Simulation summary

When C4Cl6Ge2O4Ru (P21/c) is calculated with r²SCAN+D3(BJ), the computed band gap is 3.57 eV. We ran LAK on TaVSi6C8 (Pm) (+1.5% uniaxial strain along [100]) and found that its computed band gap is 0.00 eV. We ran HISS on Cu8Al (I4/mmm) and found that its computed band gap is 0.00 eV. When Ru3GaGe2 (P63/mmc) is calculated with DFT (r2SCAN), the computed band gap is 0.00 eV. We ran BLYP on Zr3IrCoNiAl3 (P-6) (+1.2% biaxial strain in the (0001) plane) and found that its computed band gap is 0.00 eV. When Rb3AgNa2Li2Te4 (Fmm2) is calculated with hybrid DFT (HSE06), the computed band gap is 1.72 eV. We ran DD-RSH-CAM on BaSiP2O8 (C2/m) and found that its computed band gap is 9.89 eV. When HgF (Fm-3m) is calculated with HSE06+D3(BJ), the computed band gap is 0.00 eV. When LiBa2CuAs2 (P-6m2) is calculated with hybrid DFT (HSE06), the computed band gap is 1.13 eV. We ran DFT-PBEsol on FePtNi4 (C2/m) (under +1.8% shear between [001] and [010]) and found that its computed band gap is 0.00 eV. When ordered PbS0.4Se0.2Te0.4 (I4mm) is calculated with hybrid DFT (HSE06) (remark: doubtful: the cells may differ in a second way, such as a distortion that only some of them made, so their differences needn't come from the stated change), the computed band gap is 0.97 eV. When LuVO3 perovskite (pressure: 5 GPa) is calculated with hybrid DFT (HSE06), the computed band gap is 2.38 eV. We ran hybrid DFT (HSE06) on Ag4Cu3Al (I4/mmm) (+3.6% [001] uniaxial strain) and found that its computed band gap is 0.00 eV. We ran hybrid DFT (HSE06) on SbPbF7 (P-1) and found that its computed band gap is 5.52 eV. We ran vdW-DF2 on Sr4CrFeO6 (C2/m) (remark: doubtful: the gap is so narrow that the bands may be crossed or inverted) and found that its computed band gap is 0.03 eV. We ran hybrid DFT (HSE06) on Ba4CoAu (C2/m) (on the lattice of Ba4PtAu) and found that its computed band gap is 0.00 eV. We ran DFT (r2SCAN) on Al7PAs2Sb4 (R3m) (at 4 GPa) and found that its computed band gap is 0.80 eV. When Cs3TaSeTe3 (R3m) is calculated with hybrid DFT (HSE06), the computed band gap is 2.37 eV. We ran hybrid DFT (HSE06) on trititanium aluminide (Ti3Al) (Pm-3n) (in the V3Al lattice) and found that its computed band gap is 0.00 eV. Experiment gives unstrained Ti3Al (P63/mmc) a band gap of 0 eV (metallic, no gap). We ran WC on LiLaPd (P-62m) (on the lattice of MgLaPd) and found that its computed band gap is 0.00 eV. We ran revPBE0 on C5H5N3O (P-1) (pressure: 6 GPa) and found that its computed band gap is 4.03 eV. When Zr4Ir4Si3Ge (Pm) is calculated with DFT-PBEsol, the computed band gap is 0.00 eV. When AuC6F5 (Cmcm) is calculated with LC-ωPBE, the computed band gap is 7.51 eV. We ran DFT (r2SCAN) on Ca3Ag2Ga (P4/mmm) (biaxially strained by +2% in the (100) plane) and found that its computed band gap is 0.00 eV.